Calculated properties

ZnBe2Te3 (C2) / r2SCAN+rVV10 / V/N 24.2 A^3/atom
Zr2ZnN (Cmcm) / r2SCAN meta-GGA / V/N 15.6 A^3/atom
Ag3InHfO5 (P31m) / r2SCAN+rVV10 / V/N 14.7 A^3/atom
Li4BeSe3 (I41/a) / HSEsol / V/N 17.1 A^3/atom
In4B (P2/m) / r2SCAN meta-GGA / V/N 23.0 A^3/atom
Co2RuGa4 (P4/mmm) / r2SCAN meta-GGA / V/N 13.6 A^3/atom
WRuIr2Pt (P21/m) / r2SCAN meta-GGA / V/N 14.5 A^3/atom
Nb5Si2 (C2/m) / r2SCAN meta-GGA / V/N 16.6 A^3/atom
Ti2Ni4P3 (P-3m1) / r2SCAN+rVV10 / V/N 12.4 A^3/atom
Ti3CTe (Pnma) / r2SCAN+rVV10 / V/N 15.1 A^3/atom
GdZrO4 (Pbam) / r2SCAN meta-GGA / V/N 11.8 A^3/atom
Sc2B (P-3m1) / r2SCAN meta-GGA / V/N 17.5 A^3/atom